Crystal & Space group & Case & Theory & Remark & Defect formation energy [eV] \\
\hline
RuIn2BiO8 & Cmmm & neutral In vacancy, 24-atom cell, from the pure elements & GGA-PBEsol & doubtful & 6.29 \\
Al1 As7 Ga5 In1 & R3m & neutral arsenic vacancy (V$_\text{As}$) (site 4 of 7), relative to the pure elements, supercell of 42 atoms & GAM & doubtful: it includes the strain energy of another functional's geometry & 2.41 \\
C6 Hf5 Ti1 & P4/mmm & neutral hafnium vacancy (V$_\text{Hf}$) (site 3 of 3), relative to the pure elements, supercell of 48 atoms & r²SCAN+rVV10 & - & 9.86 \\
ordered Sn$_{0.375}$Ge$_{0.625}$Se$_{0.25}$Te$_{0.75}$ & Cm & neutral selenium vacancy (V$_\text{Se}$) (next to 3 Ge and 3 Sn), relative to the pure elements, supercell of 48 atoms & PET-OMat-S (machine-learned potential) & - & 2.02 \\
Ba4 P1 Sn1 & P4/mmm & neutral tin vacancy (V$_\text{Sn}$), relative to the pure elements, supercell of 24 atoms & GGA-PBEsol & - & 2.47 \\
CsH5P2O8 & P-1 & neutral O vacancy (site 7 of 8), 32-atom cell, from the pure elements & GGA-PBEsol & - & 3.72 \\
Fe4AlSi3 & P4/mmm & neutral Si vacancy (site 2 of 3), 32-atom cell, from the pure elements & MS1 & doubtful: it includes the strain energy of another functional's geometry & 4.46 \\
ordered TiMoS$_{0.5}$Se$_{3.5}$ & P3m1 & neutral titanium vacancy (V$_\text{Ti}$) (site 1 of 2), relative to the pure elements, supercell of 36 atoms & PET-OMAD-S (machine-learned potential) & doubtful: it includes the strain energy of another functional's geometry & 4.17 \\
B2 Ca1 Pd1 Pt6 Sr2 & P$\bar{1}$ & neutral strontium vacancy (V$_\text{Sr}$), relative to the pure elements, supercell of 36 atoms & HSE & doubtful: it includes the strain energy of another functional's geometry & 2.16 \\
W2Cr2CN3 & P-6m2 & neutral C vacancy, 32-atom cell, from the pure elements & optB88-vdW & doubtful: it includes the strain energy of another functional's geometry & 0.57 \\
TaMn2S6 & C2/m & neutral H interstitial, 27-atom cell, from the pure elements & r²SCAN & doubtful: it includes the strain energy of another functional's geometry & 0.49 \\
HfCoAl5 & P4/mmm & neutral Co-on-Al antisite (12-fold site), 28-atom cell, from the pure elements & HSE & doubtful: it includes the strain energy of another functional's geometry & 0.14 \\
Mg1 O8 Sn3 Zn1 & Cm & neutral oxygen vacancy (V$_\text{O}$) (site 3 of 6), relative to the pure elements, supercell of 26 atoms & WC & doubtful: it includes the strain energy of another functional's geometry & 3.50 \\
Ba1 Se2 Te1 & C2/c & neutral selenium vacancy (V$_\text{Se}$), relative to the pure elements, supercell of 32 atoms & r²SCAN & - & 0.69 \\
Nb5 O1 Pt3 & P6$_{3}$/mcm & neutral antisite platinum on the niobium sublattice (Pt$_\text{Nb}$) (8-fold site), relative to the pure elements, supercell of 36 atoms & DFT-LDA & doubtful: it includes the strain energy of another functional's geometry & 0.52 \\
Cs2 H5 N1 & Cm & neutral hydrogen vacancy (V$_\text{H}$) (site 1 of 4), relative to the pure elements, supercell of 32 atoms & GGA-PBEsol & - & 0.89 \\
Au5 In3 & Cmcm & neutral indium vacancy (V$_\text{In}$) (9-fold site), 32-atom supercell, Au-rich conditions & r²SCAN-L & doubtful: it includes the strain energy of another functional's geometry & 0.56 \\
SrPd2Bi2 & P-1 & neutral Pd vacancy (9-fold site), 30-atom cell, from the pure elements & GGA-PBEsol & - & 0.85 \\
VFePtPd & I-4m2 & neutral Fe-on-Pd antisite, 32-atom cell, from the pure elements & r²SCAN & doubtful & 0.15 \\
C2 Hf1 W2 & R$\bar{3}$m & neutral antisite tungsten on the hafnium sublattice (W$_\text{Hf}$), relative to the pure elements, supercell of 35 atoms & GGA-PBEsol & - & 2.43 \\
Co1 Ir6 Ni1 & C2/m & neutral iridium vacancy (V$_\text{Ir}$) (next to 1 Co, 8 Ir and 3 Ni), relative to the pure elements, supercell of 32 atoms & r²SCAN & - & 1.98 \\
Al3 Ga3 In1 Sb7 & Imm2 & neutral antisite aluminum on the gallium sublattice (Al$_\text{Ga}$) (site 3 of 3), relative to the pure elements, supercell of 28 atoms & r²SCAN & - & -0.09 \\
ordered Hg$_{0.6}$Zn$_{0.4}$Se$_{0.2}$Te$_{0.8}$ & Imm2 & neutral zinc vacancy (V$_\text{Zn}$) (next to 4 Te), relative to the pure elements, supercell of 30 atoms & r²SCAN & - & 2.35 \\
Pd2 Te3 & R$\bar{3}$ & neutral nitrogen interstitial defect (N$_\text{i}$), 40-atom supercell, Pd-rich conditions & HSE & doubtful: it includes the strain energy of another functional's geometry & 2.85 \\